When an O atom (bonded to 1 In, 1 Ga and 2 Zn; 3.76 Å from the defect) at an O vacancy (charge 0; the missing O was bonded to 1 Ga and 2 Zn; nearest metals Ga at 1.4 Å, Zn at 1.8 Å, Ga at 2.9 Å, Zn at 3.1 Å and Ga at 3.8 Å) in amorphous InGaZnO4 of low density (5.53 g/cm³) is calculated with HSE06 on r2SCAN geometries (remark: such values missed their lab check; a learned potential made the glass), the oxygen-17 quadrupolar coupling C_Q is 2.45 MHz.